AlFrPo2(001) (C2/c, monoclinic), film 12.3 angstroms in thickness by HSE -> calculated electronic band gap 2.34 eV
Ti3PtC2 (P63/mmc), B substituting for C, 1 in 16 by r²SCAN -> density of electronic states g(E) within roughly 0.4 eV on either side of the Fermi level 0.518 states/eV per atom
Co8Ti3Sc (R3m, rhombohedral) by SOGGA -> density of electronic states g(E) within roughly 0.4 eV on either side of the Fermi level 1.365 states/eV per atom
beta-MoB2 (R-3m), Ru substituting for Mo, 1 in 8 by TM -> density of electronic states g(E) within roughly 0.4 eV on either side of the Fermi level 0.288 states/eV per atom
InAuZr(11-20) (P6_3mc, hexagonal), film 9.1 angstroms in thickness by HISS -> E_vac − EF 4.39 eV
Al4GaInCdLa (P4mm, tetragonal) by rSCAN (remark: doubtful: it includes the strain energy of another functional's geometry) -> LaCdGa2Al4–LaCdIn2Al4 mixing energy (P4/mmm endmembers as reference) 3.299 meV per atom
Ba2AuP (R3m), (11-20) surface, 11.4 Å film by HISS+SOC -> calculated electronic band gap 1.11 eV
HgCu2SiSSe3(010) (Cm, monoclinic), film 12.0 angstroms in thickness by MS-PBEl (remark: doubtful: it includes the strain energy of another functional's geometry) -> E_surf 0.28 J/m2
Ni5Co(110) (P4/mmm, tetragonal), film 5.2 angstroms in thickness by GGA-PBEsol -> E_surf 2.76 J/m2
BaH4P2O8 (Pccn, orthorhombic), neutral vacant hydrogen site (VH) (site 2 of 2), 60-atom supercell, referenced to the pure elements by r²SCAN -> ΔEf 3.04 eV
InZn2Au2 (I4/mmm, tetragonal) by TM -> density of electronic states g(E) within roughly 0.4 eV on either side of the Fermi level 0.329 states/eV per atom
Tl3TiTa4 (Cmmm, orthorhombic) by r²SCAN -> density of electronic states g(E) within roughly 0.4 eV on either side of the Fermi level 0.642 states/eV per atom